Calculated properties

compound; symmetry; system; functional; result
MoN; P63/mmc; Pb substituting for Mo (site 2 of 2), 1 in 16; vdW-DF2; density of states within about 0.4 eV of the Fermi level 0.464 states/eV per atom
TaPt2S3Se3; P3m1; neutral Pt vacancy (site 2 of 2), 36-atom cell; rVV10; density of states within about 0.4 eV of the Fermi level 0.360 states/eV per atom
ordered Si3.5Ge1.5C2; P1, No. 1; neutral V_Si defect (site 2 of 7), 28-site supercell; LDA; density of states within about 0.4 eV of the Fermi level 0.212 states/eV per atom
Ge4Pd5Pt4; P-1, No. 2; neutral V_Pt defect, 26-site supercell; HISS; density of states within about 0.4 eV of the Fermi level 0.242 states/eV per atom
Al6CoCu3; P3m1, No. 156; Hg_Al defect (site 6 of 6), site fraction 1/18; r2SCAN; density of states within about 0.4 eV of the Fermi level 0.198 states/eV per atom
MnFeNi5Ga; Amm2; -; rev-vdW-DF2; "density of states within about 0.4 eV of the Fermi level 1.106 states/eV per atom; spin polarisation near the Fermi level -14.52 %; largest spin moment on one atom 2.854 μB"
C40 Si2Ti; -; -; r2SCAN; density of states within about 0.4 eV of the Fermi level 0.393 states/eV per atom
Fe4Pd4Rh; I4/mmm, No. 139; neutral V_Pd defect, 27-site supercell; r2SCAN; "density of states within about 0.4 eV of the Fermi level 0.752 states/eV per atom; spin polarisation near the Fermi level -61.25 %; net spin moment of the cell 44.99 μB; largest spin moment on one atom 3.347 μB"
MgLa3O; Pm-3m; neutral La vacancy, 40-atom cell; HSE12; density of states within about 0.4 eV of the Fermi level 0.642 states/eV per atom
V6IrNi; Pm-3; Fe substituting for Ir, 1 in 4; r2SCAN; density of states within about 0.4 eV of the Fermi level 0.942 states/eV per atom
Ag7Cu; Fm-3m, No. 225; neutral N_i defect, 32-site supercell; r2SCAN; density of states within about 0.4 eV of the Fermi level 0.303 states/eV per atom
Ba2O6ScZr; Fm-3m, No. 225; S_O defect, site fraction 1/18; PBEsol; density of states within about 0.4 eV of the Fermi level 0.646 states/eV per atom